- Li2O4S (Cmcm), neutral lithium on the sulfur site, supercell of 42 atoms: r2SCAN meta-GGA net spin magnetization integrated over the cell 5 μ_B, maximum local spin moment 1.250 μ_B
- BaGa2Pd2Y (P-3m1), (11-20) face, 4.5 Å thick layer: HSE06 hybrid DFT computed band gap 0.00 eV